First-principles data

1. cubic strontium lead zirconium oxide Sr<sub>2</sub>PbZrO<sub>6</sub> in Fm-3m, #225: r2SCAN volume per atom 14.7 Å^3/atom